DFT results

[PBE+D3(BJ)] Sb2Se2Te (R-3m, no. 166), neutral tellurium vacancy defect (VTe), 35-atom cell: mean outward NN displacement Δr around the defect = -0.191 Å, maximum atomic displacement in the host lattice = 0.311 Å
[r2SCAN] Pb3SnO4 (Pm), sheet, 1 layer: computed minimum direct energy gap = 2.713 eV
[PBE] ScKRb2H6 (Fm-3m, no. 225): reciprocal of the direction-averaged inverse hole effective mass = 1.645 m_0, VRH shear modulus G = 12.48 GPa, Young's modulus (Voigt–Reuss–Hill average) = 30.64 GPa, c11 = 40.04 GPa, c12 = 8.10 GPa
[r2SCAN] IrCoNiSi6 (I4mm), (100) surface, 5.8 Å film: average DOS within approximately ±0.2 eV of the Fermi level = 0.351 states/eV per atom
[r2SCAN] GaAl3O6 (R3, no. 146), cadmium substitutional on gallium (CdGa), 1 in 4 (remark: doubtful: it includes the strain energy of another functional's geometry): substitution energy = 4.91 eV
[PBEsol] Ir2RuSc3P3 (Amm2, no. 38), arsenic substitutional on phosphorus (AsP) (next to 4 Ir, 2 Ru and 3 Sc), 16.7% As: unit-cell edge length a = 3.852 Å, cell length b = 11.00 Å, lattice parameter c = 6.353 Å, ⟨d⟩ from the doped site to its 9 NNs = 2.598 Å, volumetric strain based on volume per atom = 1.626 %
[PBE] Cs6OBr4 (R-3c) (remark: doubtful: it includes the strain energy of another functional's geometry): enthalpy of formation = -1.62 eV per atom
[LDA] Sn2GeSTe2 (P3m1, no. 156): computed largest Eg near the Fermi energy = 0.399 eV, computed energy separation between the highest filled and lowest empty states = 0.399 eV